| compound | symmetry | system | functional | order–disorder transition temperature from an MLIP-based cluster expansion [K] | temperature at which the structure becomes fully disordered in a cluster expansion trained on machine-learning potential energies [K] | fraction of antisite defects at 1000 K (ML potential cluster expansion) [%] | ordering energy from an MLIP-based cluster expansion [meV/atom] |
|---|---|---|---|---|---|---|---|
| HgIn2SnAs4 | No. 121 | pair: Hg In | PET-MAD, in a cluster expansion on structures that the potential relaxed and DFT didn't | 390 | 1070 | 59.5 | 11 |